First-principles data

PBEsol on HSE06 geometries gives the N_O–Si_Hf complex in m-hafnia (charge +2, spin 1/2, on the O site with 3 Hf at a mean 2.08 Å, about C1 symmetry, nucleus: O with 3 Hf at 2.04 to 2.12 Å, 2.61 Å from the atom with the most spin) an isotropic ¹⁷O hyperfine coupling a of -14.2 MHz, an axial ¹⁷O hyperfine coupling b (A∥ = a + 2b) of -4.21 MHz, a quadrupole coupling eQVzz/h of ¹⁷O of -0.93 MHz and a net spin on the atom (in its Voronoi cell) of 0.029 electrons.

r²SCAN on HSE06 geometries gives N on O's site next to N on O's site in alpha-quartz SiO2 (space group P3221) (charge -1, spin 1/2, about C1 symmetry, nucleus: O with 2 Si at 1.60 to 1.64 Å, 5.05 Å from the atom with the most spin) (remark: HSE06, which gave the structure, may spread the hole too far; in a test radical the isotropic part was over 25% off the all-electron value) an isotropic ¹⁷O hyperfine coupling a of -5.89 MHz and an axial ¹⁷O hyperfine coupling b (A∥ = a + 2b) of -1.18 MHz.